compound & symmetry & measured & functional & remark & formation energy [eV per atom] \\
\hline
Al4Rh2Ru & Cmmm, orthorhombic & - & rev-vdW-DF2 & - & -0.77 \\
PbCaNa2Br6 & R3, rhombohedral & - & DFT (PBEsol) & - & -1.63 \\
Mg2AlIn3O8 & R-3m & - & DFT-LDA & doubtful: it includes the strain energy of another functional's geometry & -2.48 \\
Mg4ZnS2TeSe2 & Cm & - & r2SCAN meta-GGA & - & -1.30 \\
AgHg2InTe3Se & Cm & - & PET-MAD-S 1.6 (machine-learned potential) & - & -0.31 \\
SnNi2 & P4/nmm, tetragonal & - & r2SCAN meta-GGA & - & -0.11 \\
YTeO & Cmce, orthorhombic & - & r²SCAN+D3(BJ) & - & -2.51 \\
Ga2MgSe4 & I-4, tetragonal & - & DFT (PBEsol) & - & -0.76 \\
ZnTiZr & I4mm, tetragonal & - & PET-MAD-S 1.6 (machine-learned potential) & - & -0.19 \\
Ga2Al2PBi3 & Amm2 & - & DFT-LDA & - & -0.04 \\
WMoLa2N6 & Pm, monoclinic & - & BEEF-vdW & - & -0.94 \\
Al3As2Sb & I-4m2, tetragonal & - & DFT-LDA & doubtful: it includes the strain energy of another functional's geometry & -0.36 \\
SnAg5 & C2, monoclinic & - & vdW-DF3-opt2 & doubtful: it includes the strain energy of another functional's geometry & -0.01 \\
ZnSiO3 & R3c, rhombohedral & ZnSiO3 (phase not stated): formation enthalpy -1260 kJ/mol, or -2.612 eV/atom (298 K) & RPA@r²SCAN & - & -2.35 \\
Cd3PbS4 & I-42m, tetragonal & - & r2SCAN meta-GGA & - & -0.71 \\
Ag2CaSiSe3S & P1, triclinic & - & DFT-LDA & doubtful: it relaxed to a cell whose proportions differ from the given one's by over 8% & -0.72 \\
Ge3C & P3m1, trigonal & - & DFT (PBEsol) & - & 0.56 \\
AuCsS & Cmcm, orthorhombic & - & DFT-LDA & - & -0.82 \\
RhZr2 & I4/mcm & - & HSE06 hybrid DFT & - & -0.66 \\
MoBaPO6 & P312, trigonal & - & DFT (PBEsol) & not the ground state & -2.32 \\
NbTa2V3C6 & P-3m1, trigonal & - & mBEEF & doubtful: it includes the strain energy of another functional's geometry & -0.50 \\
Zn3PbSe2Te2 & R3m, rhombohedral & - & HSE06 hybrid DFT & - & -0.58 \\
CdPbS2 & P3m1, trigonal & - & r²SCAN+rVV10 & - & -0.68 \\
RbSnAs & R3m & - & rMS-RPBEl & - & -0.35 \\
Al3PAs2 & Imm2 & - & DFT (PBEsol) & - & -0.48 \\
TaAg3Se4 & P-43m, cubic & - & AM05 & - & -0.41 \\
Rh2TaB4 & Immm, orthorhombic & - & r2SCAN meta-GGA & - & -0.56 \\
AgAuBaGe2 & I-4m2, tetragonal & - & HSE06 hybrid DFT & doubtful: it includes the strain energy of another functional's geometry & -0.42 \\
InCs2Cl5 & I4mm, tetragonal & - & PET-OMAD-S (machine-learned potential) & - & -1.65 \\
YSc4InN6 & Pmmm & - & LAK & doubtful: it includes the strain energy of another functional's geometry & -1.66 \\
Mo2ZrN3 & P-6m2, hexagonal & - & BLYP & - & -0.55 \\
Mg2STe & P3m1 & - & PET-OMat-S (machine-learned potential) & - & -1.09 \\